First-principles data

We ran r2SCAN-D4//ωB97X-D3(BJ) on homolytic Fe–allyl bond cleavage in gas-phase Fe(allyl) (remark: not checked against measurements; a ground state's spin is unsure) and found that its BDE(0 K) is 1.70 eV. When the gas-phase ligand exchange Si(CH3)3(N(CH3)2) + BH3 → SiH(CH3)3 + BH2N(CH3)2 is calculated with transition-state theory with Eckart tunneling on PBE0-D3(BJ)//ωB97X-D3(BJ) (remark: not checked against measurements; overstated, as the saddle lies below the reactants), the base-10 logarithm of the limiting high-pressure rate constant k∞ in cm³ molecule⁻¹ s⁻¹ at 100 °C is -9.3, the base-10 logarithm of the limiting high-pressure rate constant k∞ in cm³ molecule⁻¹ s⁻¹ at 200 °C is -9.9, the base-10 logarithm of the limiting high-pressure rate constant k∞ in cm³ molecule⁻¹ s⁻¹ at 300 °C is -10.6 and the base-10 logarithm of the limiting high-pressure rate constant k∞ in cm³ molecule⁻¹ s⁻¹ at 400 °C is -11.1. When a Zn atom (bonded to 4 O; 2.62 Å from the defect) at interstitial H (charge +1; as a hydroxyl; nearest metals Zn at 2.5 Å, Zn at 2.5 Å, Zn at 2.6 Å, Zn at 2.6 Å and Zn at 2.6 Å) in amorphous In-Zn-O with In:Zn = 1:3 is calculated with LAK on r2SCAN geometries (remark: such values missed their lab check; a learned potential made the glass; includes a lasting rearrangement of the glass), the C_Q (e²qQ/h) of ⁶⁷Zn is 15.4 MHz. When the reaction O-WCl4* + H2O → O-WCl3(OH)* + HCl (co-reactant's ligand exchange; following O-H* + WCl5 → O-WCl4* + HCl; the grafted W is bonded to one O and one OH of the surface) on α-cristobalite SiO2(101) with single silanols (one OH per surface Si) at 4.9 per nm² (surface supercell of 1.63 nm²) is calculated with RPBE//r2SCAN+rVV10 (remark: r2SCAN+rVV10 missed its lab check on barriers; the saddle may be that of another motion), the transition-state energy relative to the adsorbed state is 0.98 eV, the energy of the transition state above the separated reactants is 0.00 eV, the reverse activation barrier measured from the adsorbed final state is 0.02 eV and the Ea,overall incl. desorption (largest energy increase from any state to a later one) is 0.98 eV. When a shorted capacitor of polar (Pca21) Hf0.5Zr0.5O2 (111) between Rh(111) electrodes (6 cation planes thick, ordered alloy, fcc Rh strained to fit the film, abrupt single-domain model, polarization counted from cubic fluorite, polarized from bottom to top, with one O vacancy in the outermost layer at the bottom interface, one per 45 Å², neutral cell, planes counted from the interface that the polarization points away from) is calculated with r2SCAN+rVV10 (remark: not checked against measurements), the polar cation–anion off-centring along the film normal in cation layer 1 is 0.12 angstrom, the polar cation–anion off-centring along the film normal in cation layer 2 is 0.17 angstrom, the polar cation–anion off-centring along the film normal in cation layer 3 is 0.18 angstrom, the polar cation–anion off-centring along the film normal in cation layer 4 is 0.18 angstrom, the polar cation–anion off-centring along the film normal in cation layer 5 is 0.18 angstrom and the polar cation–anion off-centring along the film normal in cation layer 6 is 0.24 angstrom. When the removal of one surface atom as SiBr(g) on H-terminated Si(100)-(2×1), one H per dimer atom, after substituting Br for 0.8 H per nm² (cell area 1.18 nm²) is calculated with HSE06//r2SCAN+rVV10 (remark: not checked against measurements; an upper bound), the lowest removal energy found among the sites, with any ligands supplied by the surface is 6.18 eV. We ran ωB97X-D3(BJ) on gaseous Ga(OEt)3⁺ (doublet, cation of: triethoxogallium) and found that its Ga partial atomic charge (Hirshfeld) is 0.74 e, its least positive Hirshfeld charge on one ethoxo ligand is -0.08 e, its most positive Hirshfeld charge on one ethoxo ligand is 0.40 e, its Hirshfeld ρs(Ga) is 0.02, its lowest Hirshfeld spin population on one ethoxo ligand is 0.00 and its highest Hirshfeld spin population on one ethoxo ligand is 0.97. When CH2C(CH2)C(CH2)CH2 adsorbed on Ru/Si-terminated CsCl-type RuSi(110) is calculated with rev-vdW-DF2 (remark: this method missed its lab check), the formation energy relative to CH4(g) and H2(g) is 5.80 eV.